| Compound | Space group | System | Functional | Result |
|---|---|---|---|---|
| CdIn2S4 (cadmium indium sulfide) | Fd-3m, cubic | - | r²SCAN+rVV10 | net spin moment 0.0 μ_B/atom |
| Ba2Gd5Sb3Te4 | I4/mmm, tetragonal | - | r²SCAN | G-modulus 29 GPa; tensile modulus 72 GPa |
| Ni6Cu2N | Fm-3m, cubic | - | r²SCAN | average volume per atom 10 A^3/atom |
| Zn6Sn5SiSb3As9 | P1, triclinic | ISPIN = 1 | r²SCAN+rVV10 | heat of formation -0.2 eV per atom |